Calculated properties

binary-encounter-Bethe (BEB) theory on Hartree-Fock orbitals with an ωB97M-V threshold gives gaseous WCl5(NHtBu) (name: (tert-butylamido)pentachlorotungsten) (remark: not checked against measurements) a σ<sub>ion</sub> (total, electron impact, 10 eV) of 0.0236 Å², a σ<sub>ion</sub> (total, electron impact, 12 eV) of 0.347 Å², a σ<sub>ion</sub> (total, electron impact, 15 eV) of 2.82 Å², a σ<sub>ion</sub> (total, electron impact, 20 eV) of 9.80 Å², a σ<sub>ion</sub> (total, electron impact, 30 eV) of 20.0 Å² and a σ<sub>ion</sub> (total, electron impact, 50 eV) of 28.7 Å².